Computed values

We ran optB88-vdW//r2SCAN+rVV10 on aniline adsorbed on clean copper (110) surface (1.08 nm² periodic slab model) (remark: not checked against measurements) and found that its molecular adsorption energy (negative if bound) is -1.23 eV. When H2O adsorbed on a full inhibitor layer of chlorotrimethylsilane (bound by SiMe3Cl → SiC3H9* + Cl*; 2.0 per nm²) on clean tungsten (110) surface (1.48 nm² periodic slab model) is calculated with RPBE//r2SCAN+rVV10 (remark: r2SCAN+rVV10 missed its lab check on layers' densities and losses; includes a rearrangement of the surface), the molecular adsorption energy (negative if bound) is 0.09 eV. We ran rev-vdW-DF2//r2SCAN+rVV10 on (cyclopentadienyl)tris(dimethylamido)hafnium adsorbed on model SiOCH: methylated a-SiO₂, 2.8 Si-CH₃ nm⁻², 1.4 OH nm⁻² (1.45 nm² periodic slab model) (remark: not checked against measurements; one patch of a glass that a learned potential made; the slab may have a lower form) and found that its molecular adsorption energy (negative if bound) is -0.91 eV. We ran ωB97M-V//r2SCAN+rVV10 on tricarbonyl(cycloheptatriene)molybdenum adsorbed on a full inhibitor layer of acetylacetone (enol) (bound by Hacac + NH2* → C5H7O2* + NH3; 3.4 per nm²) on amorphous Si₃N₄ surface with 4.3 NH₂ nm⁻² and 4.3 NH nm⁻² (1.16 nm² periodic slab model) (remark: not checked against measurements; one patch of a glass that a learned potential made; the slab has a lower form) and found that its molecular adsorption energy (negative if bound) is -0.68 eV. When bis(cyclopentadienyl)dimethylhafnium adsorbed on wurtzite CoO(0001) with 5.7 bridging OH per nm² (a model of native cobalt oxide) (1.40 nm² periodic slab model) is calculated with rev-vdW-DF2//r2SCAN+rVV10 (remark: not checked against measurements; this method nearly closes the oxide's gap), the molecular adsorption energy (negative if bound) is -0.63 eV. When HfCl4 adsorbed on a full inhibitor layer of trimethoxy(propyl)silane (bound by Si(nPr)(OMe)3 + H* → SiC5H13O2* + CH4O; 1.6 per nm²), less one molecule per cell, on amorphous Ta₂O₅ with 4.7 OH per 100 Å² of surface (1.27 nm² periodic slab model) is calculated with ωB97M-V//r2SCAN+rVV10 (remark: not checked against measurements; one patch of a glass that a learned potential made; the slab has a lower form), the molecular adsorption energy (negative if bound) is -1.94 eV. When tetrakis(dimethylamido)hafnium adsorbed on a full inhibitor layer of hexanethiol (bound by HexSH + OH* → C6H13S* + H2O; 4.2 per nm²), less one molecule per cell, on amorphous HfO2 with 6.7 OH per nm² (1.19 nm² cell) is calculated with optB88-vdW//r2SCAN+rVV10 (remark: not checked against measurements; one patch of a glass that a learned potential made; the reference layer relaxed to a lower form), the molecular adsorption energy (negative if bound) is -1.10 eV. When Mo(CO)6 adsorbed on a full inhibitor layer of HCOOH (bound by HCOOH + OH* → CHO2* + H2O; 4.5 per nm²) on amorphous Al2O3 with 7.2 OH per nm² (1.11 nm² cell) is calculated with optB88-vdW//r2SCAN+rVV10 (remark: not checked against measurements; one patch of a glass that a learned potential made; the slab has a lower form), the molecular adsorption energy (negative if bound) is -0.75 eV. We ran optB88-vdW//r2SCAN+rVV10 on MoOF4 adsorbed on clean ruthenium (0001) surface (1.01 nm² periodic slab model) (remark: not checked against measurements; the adsorbed molecule has a nearly broken bond) and found that its molecular adsorption energy (negative if bound) is -1.89 eV. When bis(dimethylamino)dimethylsilane adsorbed on O-covered TiN(111) (1 ML O in the sites the next N layer would occupy), 1/3 of the O carrying H (0.93 nm² periodic slab model) is calculated with r2SCAN+rVV10 (remark: not checked against measurements), the molecular adsorption energy (negative if bound) is -1.20 eV. When tetrakis(dimethylamido)titanium adsorbed on bare Co(0001) (0.84 nm² cell) is calculated with rev-vdW-DF2//r2SCAN+rVV10 (remark: this method missed its lab check on desorption; crowded by its periodic images), the molecular adsorption energy (negative if bound) is -1.79 eV. We ran rev-vdW-DF2//r2SCAN+rVV10 on tetrakis(dimethylamido)hafnium adsorbed on a full inhibitor layer of acetylacetone (enol) (bound by Hacac → C5H7O2* + ½ H2; 2.4 per nm²) on clean platinum (111) surface (1.67 nm² periodic slab model) (remark: not checked against measurements) and found that its molecular adsorption energy (negative if bound) is -0.68 eV. When bis(ethylcyclopentadienyl)ruthenium adsorbed on a full inhibitor layer of acetylacetone (enol) (bound by Hacac + OH* → C5H7O2* + H2O; 2.0 per nm²), less one molecule per cell, on amorphous TiO₂ with 4.1 OH per 100 Å² of surface (1.46 nm² periodic slab model) is calculated with rev-vdW-DF2//r2SCAN+rVV10 (remark: not checked against measurements; one patch of a glass that a learned potential made), the molecular adsorption energy (negative if bound) is -0.86 eV. When MoO2Cl2 adsorbed on a full inhibitor layer of ethanol (bound by EtOH + OH* → C2H5O* + H2O; 3.4 per nm²) on amorphous WO₃ surface bearing 4.1 OH groups per square nanometer, a model of the native oxide on W metal (1.46 nm² periodic slab model) is calculated with r2SCAN+rVV10 (remark: not checked against measurements; one patch of a glass that a learned potential made), the molecular adsorption energy (negative if bound) is -0.76 eV. We ran r2SCAN+rVV10 on MoO2Cl2 adsorbed on a full inhibitor layer of methoxytrimethylsilane (bound by SiMe3(OMe) → SiC4H11O* + ½ H2; 2.6 per nm²), less one molecule per cell, on clean molybdenum (110) surface (1.54 nm² periodic slab model) (remark: not checked against measurements) and found that its molecular adsorption energy (negative if bound) is -5.52 eV. We ran optB88-vdW//r2SCAN+rVV10 on MoCl5 adsorbed on a full inhibitor layer of butanal (bound by butanal → C4H7O* + H*; 3.8 per nm²) on bare C54-TiSi₂(001) slab (1.57 nm² periodic slab model) (remark: not checked against measurements; includes a rearrangement of the surface; the inhibitors move aside, over an unknown barrier; the slab has a lower form) and found that its molecular adsorption energy (negative if bound) is -2.67 eV.